diplatinum silicide (Pt2Si) (I4/mmm, no. 139), Si_Pt-V_Pt pair by RPBE + transition-state theory with r2SCAN vibrations (remark: the same calculation in r2SCAN missed its lab check on diffusion in compounds; a lower path may exist) => log10 of the defect diffusivity in the basal plane in cm²/s at 300 °C -9.4
ZrO2:Ga,Nb (3.12 and 3.12 cat%, respectively) in the monoclinic P21/c phase, stress-free, one quasi-random Zr30GaNbO64 cell by r2SCAN+rVV10 => Z*(Ga), mean 3.72 e, Z*(Zr), mean 5.31 e, Z*(Nb), mean 6.22 e, Z*(O), mean -2.64 e